With r2SCAN, we obtain for Sc₄As₂SeS (space group P2/m) a number of 3d electrons per scandium atom in filled states of 1.9, a mean energy of the filled scandium 3d states measured from the Fermi level of -3.37 eV, a number of 4s electrons per arsenic atom in filled states of 1.6, a mean energy of the filled arsenic 4s states measured from the Fermi level of -11.66 eV, a number of 4p electrons per arsenic atom in filled states of 4.1 and a mean energy of the filled arsenic 4p states measured from the Fermi level of -3.49 eV. Calculations on Ti₄AlC₂P (space group P6̄m2) with r2SCAN yield a number of 3d electrons per titanium atom in filled states of 2.8, a mean energy of the filled titanium 3d states measured from the Fermi level of -2.39 eV, a number of 3p electrons per aluminum atom in filled states of 2.3, a mean energy of the filled aluminum 3p states measured from the Fermi level of -2.34 eV, a number of 2p electrons per carbon atom in filled states of 3.4 and a mean energy of the filled carbon 2p states measured from the Fermi level of -3.27 eV. Calculations on La₃CoSi₃ (space group C2/m) with r2SCAN yield a number of 3p electrons per silicon atom in filled states of 2.9 and a mean energy of the filled silicon 3p states measured from the Fermi level of -2.46 eV. With r2SCAN, we obtain for Fe₄Ni₃ (space group P6/mmm) a number of 3d electrons per iron atom in filled states of 6.7, a mean energy of the filled iron 3d states measured from the Fermi level of -3.02 eV, a number of 3d electrons per nickel atom in filled states of 8.8 and a mean energy of the filled nickel 3d states measured from the Fermi level of -2.53 eV. With r2SCAN, we obtain for V2CuGa (space group P4/mmm) a number of 3d electrons per vanadium atom in filled states of 4.0, a mean energy of the filled vanadium 3d states measured from the Fermi level of -1.54 eV, a number of 3d electrons per copper atom in filled states of 9.6, a mean energy of the filled copper 3d states measured from the Fermi level of -3.37 eV, a number of 4s electrons per gallium atom in filled states of 1.2 and a mean energy of the filled gallium 4s states measured from the Fermi level of -7.16 eV. With r2SCAN, we obtain for RuOsTe₄ (space group P2/m) a number of 5p electrons per tellurium atom in filled states of 4.0 and a normalized first moment of the occupied Te 5p projected density of states about the VBM of -3.99 eV. Calculations on MgTiNi₂Sb₂ (space group I4̄2d) with r2SCAN yield a number of 5p electrons per antimony atom in filled states of 4.1 and a normalized first moment of the occupied Sb 5p projected density of states about the VBM of -3.77 eV. Calculations on CaPdUO₆ (space group P3̄1c) with r2SCAN yield a number of 4d electrons per palladium atom in filled states of 7.8, a normalized first moment of the occupied Pd 4d projected density of states about the VBM of -3.92 eV, a number of 6d electrons per uranium atom in filled states of 1.6, a normalized first moment of the occupied U 6d projected density of states about the VBM of -3.79 eV, a number of 5f electrons per uranium atom in filled states of 2.5 and a normalized first moment of the occupied U 5f projected density of states about the VBM of -2.06 eV. Calculations on V₅(PO₄)₂(P₂O₇)₂ (space group P2₁/c) with r²SCAN+U yield a number of 3d electrons per vanadium atom in filled states of 3.1, a mean energy of the filled vanadium 3d states measured from the Fermi level of -2.88 eV, a number of 3p electrons per phosphorus atom in filled states of 1.0, a mean energy of the filled phosphorus 3p states measured from the Fermi level of -7.85 eV, a number of 2p electrons per oxygen atom in filled states of 4.9 and a mean energy of the filled oxygen 2p states measured from the Fermi level of -5.64 eV. With r2SCAN, we obtain for B2 TiRu (space group Pm-3m) a number of 3d electrons per titanium atom in filled states of 2.7, a mean energy of the filled titanium 3d states measured from the Fermi level of -2.75 eV, a number of 4d electrons per ruthenium atom in filled states of 7.4 and a mean energy of the filled ruthenium 4d states measured from the Fermi level of -3.03 eV. Calculations on Fe₅Ir (space group Cmmm) with r2SCAN yield a number of 3d electrons per iron atom in filled states of 6.7, a mean energy of the filled iron 3d states measured from the Fermi level of -2.60 eV, a number of 5d electrons per iridium atom in filled states of 8.1 and a mean energy of the filled iridium 5d states measured from the Fermi level of -3.41 eV. With r²SCAN+U, we obtain for CrZrTaO₆ (space group P4₂nm) a number of 3d electrons per chromium atom in filled states of 4.0, a normalized first moment of the occupied Cr 3d projected density of states about the VBM of -2.05 eV, a number of 4d electrons per zirconium atom in filled states of 1.7, a normalized first moment of the occupied Zr 4d projected density of states about the VBM of -3.99 eV, a number of 5d electrons per tantalum atom in filled states of 2.3 and a normalized first moment of the occupied Ta 5d projected density of states about the VBM of -4.46 eV. With r2SCAN, we obtain for Ag₃Ga₃Sn (space group P6₃/mmc) a number of 4d electrons per silver atom in filled states of 9.8, a mean energy of the filled silver 4d states measured from the Fermi level of -5.18 eV, a number of 4s electrons per gallium atom in filled states of 1.3, a mean energy of the filled gallium 4s states measured from the Fermi level of -5.58 eV, a number of 4p electrons per gallium atom in filled states of 2.0 and a mean energy of the filled gallium 4p states measured from the Fermi level of -3.65 eV. Calculations on In2SnSbTe4 (space group P2/m) with r²SCAN+rVV10 yield a number of 5s electrons per indium atom in filled states of 1.6, a mean energy of the filled indium 5s states measured from the Fermi level of -4.37 eV, a number of 5p electrons per indium atom in filled states of 1.5, a number of 5s electrons per tin atom in filled states of 1.8, a mean energy of the filled tin 5s states measured from the Fermi level of -6.35 eV and a number of 5p electrons per tin atom in filled states of 2.0. With r2SCAN, we obtain for La₃Ni₂Ga₃ (space group P6̄2m) a number of 5d electrons per lanthanum atom in filled states of 2.3, a mean energy of the filled lanthanum 5d states measured from the Fermi level of -2.13 eV, a number of 4f electrons per lanthanum atom in filled states of 0.2, a mean energy of the filled lanthanum 4f states measured from the Fermi level of -1.26 eV, a number of 3d electrons per nickel atom in filled states of 8.9 and a mean energy of the filled nickel 3d states measured from the Fermi level of -1.77 eV. Calculations on C₄H₆AgN₃O₃S (space group P1̄) with r²SCAN+rVV10 yield a number of 4d electrons per silver atom in filled states of 9.9, a normalized first moment of the occupied Ag 4d projected density of states about the VBM of -1.60 eV, a number of 2p electrons per carbon atom in filled states of 2.7, a normalized first moment of the occupied C 2p projected density of states about the VBM of -5.14 eV, a number of 2p electrons per oxygen atom in filled states of 4.5 and a normalized first moment of the occupied O 2p projected density of states about the VBM of -3.37 eV.